Q: What does PET-OMat-S (machine-learned potential) give for InAu2SbBi2 (R3m)?
A: The formation energy per atom is -0.06 eV per atom.

Task: estimate the MACE-MPA-0+D3(BJ) (machine-learned potential) result for HfGeO4 (I41/amd).
Answer: formation energy per atom -2.83 eV per atom

Q: What does r2SCAN meta-GGA give for BiY4Te3 (Cmmm, no. 65)?
A: The formation energy per atom is -1.45 eV per atom.

Task: estimate the MACE-MPA-0 (machine-learned potential) result for Mg2Cu2HfSiO8 (C2/m).
Answer: formation energy per atom -2.26 eV per atom

Q: What does r2SCAN meta-GGA give for RhIr3Ta12 (Fm-3, no. 202)?
A: The formation energy per atom is -0.49 eV per atom.

Task: estimate the BEEF-vdW result for Co5Ni (P-62m) (remark: doubtful: it includes the strain energy of another functional's geometry).
Answer: formation energy per atom 0.00 eV per atom

Q: What does GAM give for Mg2Ba2AsPO (Cmcm, no. 63)?
A: The formation energy per atom is -0.94 eV per atom.

Task: estimate the SevenNet-l3i5 (machine-learned potential) result for Sn2SrBa3O8 (Cm, no. 8).
Answer: formation energy per atom -2.34 eV per atom

Q: What does r²SCAN+D3(BJ) give for Hg2Cd2S2SeTe (Amm2, no. 38) (remark: doubtful: it includes the strain energy of another functional's geometry)?
A: The formation energy per atom is -0.44 eV per atom.

Task: estimate the DFT-LDA result for Al2Fe3Si3 (P-1, no. 2) (remark: doubtful: it includes the strain energy of another functional's geometry).
Answer: formation energy per atom -0.63 eV per atom

Task: estimate the DFT-LDA result for Ga4CaO7 (C2/c, no. 15) (remark: doubtful: it includes the strain energy of another functional's geometry).
Answer: formation energy per atom -2.43 eV per atom

Q: What does MACE-MPA-0 (machine-learned potential) give for Ni5Si (Pmmn, no. 59)?
A: The formation energy per atom is -0.27 eV per atom.